Computed values

crystal	space group	functional	result	observed
ScGe	Fm-3m	DFT (r2SCAN)	ρ_calc 4.65 g cm⁻³; energy of cohesion 4.56 eV/atom; electronic density of states at the Fermi level N(E_F) 0.809 per eV per atom	-
MgB12C2	Imma	DFT (r2SCAN)	ρ_calc 2.72 g cm⁻³; energy above the convex hull of competing phases -37 meV atom⁻¹; energy of cohesion 6.28 eV/atom	-
Ce3Ta2N6	I4/mmm	DFT (r2SCAN)	ρ_calc 8.93 g cm⁻³; energy above the convex hull of competing phases -36 meV atom⁻¹; energy of cohesion 6.77 eV/atom; electronic density of states at the Fermi level N(E_F) 0.49 per eV per atom	-
high-temperature hexagonal barium aluminate	-	r2SCAN+rVV10	ρ_calc 4.11 g cm⁻³; energy above the convex hull of competing phases -13 meV atom⁻¹; energy of cohesion 6.38 eV/atom	BaAl2O4 (P63): density 3.99 g/cm³
CsCuCoF6	C2/c	DFT (r2SCAN)	ρ_calc 4.49 g cm⁻³; energy above the convex hull of competing phases -12 meV atom⁻¹; energy of cohesion 3.96 eV/atom	-
Al2Cu2SeS3	C2	DFT (r2SCAN)	ρ_calc 3.87 g cm⁻³; energy above the convex hull of competing phases 5 meV atom⁻¹; energy of cohesion 4.21 eV/atom	-
Al4B6O15	R3	DFT (r2SCAN)	ρ_calc 2.80 g cm⁻³; energy above the convex hull of competing phases -6 meV atom⁻¹; energy of cohesion 6.65 eV/atom	-
Zn5SeS4	P3m1	r2SCAN+rVV10	ρ_calc 4.44 g cm⁻³; energy above the convex hull of competing phases 11 meV atom⁻¹; energy of cohesion 3.28 eV/atom	-